Simulation summary

1. α-cristobalite SiO2(101) with 4.9 single silanols per nm², etch step (*O)3SnF + HCl(g) → (*O)2SnClF···*OH (HCl adding across the Sn-O back bond; Sn in place of the reacting Si atom), 1.63 nm² cell: r²SCAN+rVV10 newly formed Sn–Cl bond distance in the product state 2.33 Å, newly formed O–H bond distance in the product state 0.97 Å